- Sr2CaPt6PdB2 in C2/m, copper replacing platinum (Cu_Pt), substituted fraction x = 1/18: PET-MAD-S 1.6 (machine-learned potential) substitution energy 1.25 eV
- ZnMn2Te4 in I41/amd, cadmium replacing zinc (Cd_Zn), substituted fraction x = 1/4: PET-OMat-S (machine-learned potential) substitution energy 0.14 eV
- Y2SnN in P63/mmc, carbon replacing nitrogen (C_N), substituted fraction x = 1/8: MACE-MPA-0 (machine-learned potential) substitution energy 2.36 eV
- GeSi5 in P-6m2, neutral interstitial oxygen atom (O_i), Si-rich limit, 48-atom supercell: GGA-PBEsol formation energy -2.64 eV
- Pt3Ni7 in C2/m: GGA-PBEsol formation energy -0.06 eV per atom [measured: Pt0.3Ni0.7 (alloy, Fm-3m): formation enthalpy = -7.811 kJ/mol (298 K, solid solution, from solid Pt and Ni)]
- ordered AlAs0.875Sb0.125 in Cm, neutral interstitial oxygen atom (O_i), 48-atom simulation cell, with respect to the elemental phases: r²SCAN formation energy -1.70 eV
- TiCr2MnO8 in Cm: r2SCAN0 volume 10.8 Å³ per atom
- KZnP in P-6m2, (11-20) slab, slab thickness = 10.1 Å: r²SCAN surface energy 0.59 J/m²
- SnGeSb3O10 in C2: r²SCAN formation energy -1.49 eV per atom
- GeSiC3 in Cm: LDA density of states within about 0.4 eV of the Fermi level 0.137 states/eV per atom
- Mg3Rh3Bi in R-3m, arsenic replacing bismuth (As_Bi), substituted fraction x = 1/4: r²SCAN substitution energy -0.78 eV
- GdVO4 in I41/amd, (100) slab, slab thickness = 7.2 Å: GGA-PBEsol net magnetic moment 1.17 μB per atom
- Ca3LaNi8 in R3m, neutral missing calcium atom (V_Ca) (next to 4 Ca and 12 Ni), 36-atom simulation cell, with respect to the elemental phases: HSE (remark: doubtful: it includes the strain energy of another functional's geometry) formation energy 0.25 eV
- Sr2YRh4Sb3 in P-4m2, neutral strontium-on-rhodium antisite defect (Sr_Rh) (site 3 of 3), 30-atom simulation cell, with respect to the elemental phases: HSE (remark: doubtful: it includes the strain energy of another functional's geometry) formation energy 3.08 eV
- Sr2ZnAsBi in Cmc21, neutral missing strontium atom (V_Sr) (10-fold site), simulation box of 30 atoms: HSE theoretical widest gap near the Fermi level 0.628 eV, theoretical gap between filled and empty levels 0.000 eV
- In5As2Sb3 in Imm2: MACE-MPA-0 (machine-learned potential) volume 33.5 Å³ per atom
- Zr2TiSiO8 in Cmm2, bismuth replacing zirconium (Bi_Zr) (site 1 of 2), substituted fraction x = 1/8: LDA net spin moment of the cell 0.995 μB, largest spin moment on one atom 0.188 μB
- InGa3N2Sb2 in C2, Sn substituting for Sb, 25% Sn: GGA-PBEsol density of states within about 0.4 eV of the Fermi level 0.239 states/eV per atom
- Co3Si in Cmcm: PBEsol+DMFT largest lasting moment of a d shell in the paramagnet 0.792 μB, largest instantaneous moment of a d shell 1.580 μB, mass enhancement of the quasiparticles 1.940
- Sr2CaAu in Pnma, (110) slab, slab thickness = 9.4 Å: GGA-PBEsol work function 2.69 eV
- RbH3O2 in Cmc21, cesium replacing rubidium (Cs_Rb), substituted fraction x = 1/6: GGA-PBEsol substitution energy 0.05 eV
- ordered In0.25Ga0.75P0.25As0.75 in R3m: DD-r2SCANH theoretical widest gap near the Fermi level 0.911 eV, theoretical gap between filled and empty levels 0.911 eV
- Ir2Rh3 in P21/m: PET-OMAD-S (machine-learned potential) lowest optical phonon at the zone centre (negative if imaginary) 128.9 cm⁻¹
- YMnPdSi2 in I-4m2, (100) surface, 6.0 Å film: GGA-PBEsol theoretical band gap 0.00 eV
- Fe2Co3Pd3 in P3m1: r²SCAN volume 13.0 Å³ per atom
- BiSO in I4/mmm, (100) surface, 3.9 Å film: r²SCAN electron affinity 3.35 eV
- Sr3Bi2 in R-3c: HSE theoretical band gap 1.00 eV
- BaH2O7Cl2 in C2/c, tellurium replacing chlorine (Te_Cl), substituted fraction x = 1/4: PBEsol+D3(BJ) net spin moment of the cell 1 μB, largest spin moment on one atom 0.136 μB
- MnPt2Al in P4/mmm: PET-OMat-S (machine-learned potential) (remark: not the ground state) lowest optical phonon at the zone centre (negative if imaginary) 69.07 cm⁻¹
- CoPtNiSi3 in R3m, neutral missing silicon atom (V_Si) (next to 1 Co, 3 Ni, 3 Pt and 3 Si), 24-atom simulation cell, with respect to the elemental phases: mBEEF (remark: doubtful: it includes the strain energy of another functional's geometry) formation energy 2.17 eV
- Cr4VTe8 in P-3m1, titanium replacing chromium (Ti_Cr) (8-fold site), substituted fraction x = 1/8: PBEsol+DMFT largest lasting moment of a d shell in the paramagnet 3.217 μB, largest instantaneous moment of a d shell 3.458 μB
- BaMg3 in Fm-3m, (110) slab, slab thickness = 22.0 Å: r²SCAN mean distance to the nearest neighbour 3.291 Å, distance between the film's outermost nuclei 20.83 Å, shortest distance between two atoms 3.069 Å